hexagonal Y4Mn3Al5 (P-6m2, no. 187), (0001) surface
functional: r2SCAN meta-GGA
surface energy: 1.3 J/m²